Simulation summary

| Formula | Symmetry | Method | Co–neighbour distance averaged over the 6 closest atoms [Å] | Mn–neighbour distance averaged over the 6 closest atoms [Å] |
|---|---|---|---|---|
| Mn2CoZnF8 | P2/m, no. 10 | GGA-PBE | 2.075 | 2.145 |